Calculated properties

| formula | case | method | remark | result |
|---|---|---|---|---|
| monolayer HfS2 on a polar monolayer of α-In2Se3-type Ga2S3 | 1×1 on 1×1 cells, the polar layer strained to fit | r2SCAN+rVV10 | not checked against measurements | biaxial strain of the α-In2Se3-type Ga2S3 layer 0.96 %; magnitude of the electrostatic potential step across a lone α-In2Se3-type Ga2S3 layer on this lattice 1.568 V; biaxial strain of the HfS2 layer 0.00 % |
| monolayer H-MoTe2 on a polar monolayer of α-In2Se3-type Ga2S3 | 1×1 on 1×1 cells, the polar layer strained to fit | r2SCAN+rVV10 | not checked against measurements | biaxial strain of the α-In2Se3-type Ga2S3 layer -1.57 %; magnitude of the electrostatic potential step across a lone α-In2Se3-type Ga2S3 layer on this lattice 1.641 V; biaxial strain of the H-MoTe2 layer 0 % |
| monolayer SnS2 on a polar monolayer of α-In2Se3-type Ga2S3 | 1×1 on 1×1 cells, the polar layer strained to fit | r2SCAN+rVV10 | not checked against measurements | biaxial strain of the α-In2Se3-type Ga2S3 layer 1.74 %; magnitude of the electrostatic potential step across a lone α-In2Se3-type Ga2S3 layer on this lattice 1.543 V; biaxial strain of the SnS2 layer 0.00 % |